First-principles data

reaction Mo((CH3)3CN)2Cl2* + Al* → Mo((CH3)3CN)2Cl* + AlCl* on Mo(110) / harmonic transition-state theory on rev-vdW-DF2 (remark: this method missed its lab check on barriers; the barrier may be far too high, as the path may not begin at the reactant's lowest pose; an earlier saddle may be higher) / log10 of the forward rate constant in s⁻¹ at 200 °C, per site at unit coverages 7.2 / log10 of the forward rate constant in s⁻¹ at 300 °C, per site at unit coverages 8.2 / log10 of the forward rate constant in s⁻¹ at 400 °C, per site at unit coverages 8.8 / base-10 logarithm of the per-site reverse rate constant in s⁻¹ at 300 °C and unit coverages 8.8
RuCl2(CO)3* + Si* → RuCl(CO)3* + SiCl* step on the (0001) surface of Ru / harmonic transition-state theory on RPBE//rev-vdW-DF2 (remark: only an estimate, as no saddle converged; further bonds break past the saddle) / log10 of the forward rate constant in s⁻¹ at 200 °C, per site at unit coverages 5.2 / log10 of the forward rate constant in s⁻¹ at 300 °C, per site at unit coverages 6.4 / log10 of the forward rate constant in s⁻¹ at 400 °C, per site at unit coverages 7.2 / base-10 logarithm of the per-site reverse rate constant in s⁻¹ at 300 °C and unit coverages 1.2